Crystal; Symmetry; Theory; Remark; Result
CdIn4P4S (11-23) surface; R3m; r2SCAN+rVV10; may be polar; surface energy 0.95 J/m²
ZnBeO2; Pmc2_1; r²SCAN; -; volume 9.1 Å³ per atom